Calculated properties

| compound | symmetry | system | theory | remark | result |
|---|---|---|---|---|---|
| Fe2P-type dipalladium silicide | - | Mn_Si (site 1 of 2), doped with 11.1% manganese | r2SCAN | - | a 6.474 Å; cell parameter along the c axis 3.554 Å; doped-site bond distance d_avg, averaged over the 9 nearest neighbours 2.569 Å; change in cell volume per atom 1.618 % |
| Fe2CuAl3 | - | (110) film, about 8 Å thick, with Ag for the outermost Cu | HSE06 | - | net magnetization 0.81 μB per atom |
| ordered YTe0.5Se0.5 | P4mm | Br_Te, 1 of 8 replaced | HSE06 | - | density of states within about 0.4 eV of the Fermi energy 0.400 states/eV per atom |
| ScAg3Zn2 | P63/mmc | (10-10) surface, 3.9 Å film | HSE06 | doubtful | density of states within about 0.2 eV of the Fermi energy 0.489 states/eV per atom |
| La6IrNi | P-1 | - | r2SCAN | - | volume 34.8 Å³ per atom |
| NbW2S5Te | Cm | As_S (site 2 of 5), doped with 6.67% arsenic | TASK | - | density of states within about 0.4 eV of the Fermi energy 0.398 states/eV per atom |
| MgBi2O6 | P42/mnm | Te_Bi, 1 of 8 replaced | PBEsol | - | energy of substitution -1.24 eV |
| Au2AgAl | P4/mmm | - | r2SCAN+D3(BJ) | - | calculated band gap 0.00 eV |
| Na2InGaSe4 | I-4 | - | BEEF-vdW | - | electron effective mass m* 0.23 m0 |
| (110)-oriented AgBSe2 surface | I-42d | 6.0 Å thin film | vdW-DF-C09 | doubtful: it includes the strain energy of another functional's geometry | surface energy per unit area 0.45 J/m2 |
| rock-salt SnTe | - | Re substituting for Sn, 1 in 16 | r2SCAN | - | calculated E_gap (HOMO-LUMO) 0.000 eV |
| (100)-oriented Pb4GeTe5 surface | I4 | 15.0 Å thin film | HISS | doubtful: it includes the strain energy of another functional's geometry | surface energy per unit area 0.23 J/m2 |